When the gas-phase ligand exchange Nb((CH3)3CN)(N(CH3)2)3 + Al(CH3)2Cl → Nb((CH3)3CN)(N(CH3)2)2Cl + Al(N(CH3)2)(CH3)2 is calculated with ωB97X-D3(BJ), the length of the reacting Nb–N bond in the first reactant is 2.00 Å, the Mayer bond index for the Nb-N bond that reacts in the first reactant is 0.85, the Hirshfeld charge q_Nb in reactant 1 is 0.78 e, the second reactant's reacting Al–Cl bond length is 2.11 Å, the MBO of the reacting Al–Cl bond in reactant 2 is 1.14 and the Hirshfeld charge on Al in the second reactant is 0.58 e.
When the transition state of the gas-phase ligand exchange Nb(N(CH3)2)5 + Si2H6 → NbH(N(CH3)2)4 + CH3N(CH3)SiH2SiH3 (singlet path) is calculated with ωB97X-D3(BJ), the Nb···N separation in the bond undergoing cleavage is 2.20 Å, the MBO of the breaking Nb–N bond is 0.50, the Si···H separation in the bond undergoing cleavage is 1.51 Å, the MBO of the breaking Si–H bond is 0.68, the distance between the Nb and H atoms of the bond being made is 2.06 Å and the Mayer bond order of the forming Nb-H bond is 0.23.
We ran B3LYP-D4/C-PCM on the second transition state in the aqueous cleavage of the Nb-N bond of NbO(OH)2-NHNbO(OH)2 (a cluster model of the oxidised surface of a nitride of Nb) by HCl (3 further explicit waters, etchant at 1 mol/L, its parts already together, a path on which the metal first binds the new group; at this point: Nb-N breaks and H transfer) and found that its Nb–N_LG distance (LG: leaving group) is 3.091 Å and its absolute value of the imaginary frequency is 47 cm-1.